Calculated properties

Task: estimate the r²SCAN result for the (110) surface of Ta2Mo [I4/mmm] (11.3 Å film).
Answer: work function Φ 4.75 eV

Task: estimate the mBEEF result for a thin (101̄0)-oriented layer of Ta₂NbP₃ (thickness ≈ 10 Å, indexed as {11-20} in the underlying hexagonal cell, W substituted for the outermost Ta).
Answer: work function Φ 4.42 eV